First-principles data

formula; symmetry; case; method; remark; result
tetragonal V₂MoSi₂ (vanadium molybdenum silicide); P4/mbm, #127; -; BEEF-vdW; -; formation energy -0.43 eV/atom
monoclinic ZrTa₂Mo₂C₅ (zirconium tantalum molybdenum carbide); C2/m, #12; -; PET-OMat-S (machine-learned potential); -; formation energy -0.43 eV/atom
cubic ordered Fe₂CoSn₀.₂₅Ge₀.₇₅; P-43m, #215; -; GGA-PBEsol; without LO-TO splitting; highest zone-center phonon frequency 310 cm-1
tetragonal oxygen; P4₂/mnm, #136; at a pressure of 8 GPa; SOGGA; -; largest spin moment on one atom 0.800 μB
hexagonal ZrCr₆Ge₆ (zirconium chromium germanide); P6/mmm, #191; -; r²SCAN; -; "lattice constant a 5.010 Å; lattice constant c 8.234 Å; density 7.783 g/cm³; mean distance to the nearest neighbour 2.544 Å; shortest distance from Zr to its first shell of neighbours 2.831 Å; longest distance from Zr to its first shell of neighbours 3.236 Å"
orthorhombic ZrW₃S₆Te₂; Imm2, #44; uniaxial strain ∥ [001]: +2%, transverse dimensions constant; rVV10; -; "density of states within about 0.4 eV of the Fermi level 0.441 states/eV per atom; energy relative to the unstrained cell 3.976 meV/atom; uniaxial stress, positive in tension 2.930 GPa"
rhombohedral ordered BiSbS₀.₅Te₂.₅; R3m, #160; -; PET-OMat-S+D3(BJ) (machine-learned potential); -; volume 31.4 Å³/atom
V2MoSn; Ama2; +1.5% biaxial strain in the (010) plane, other dimensions held; BEEF-vdW; -; computed band gap 0.00 eV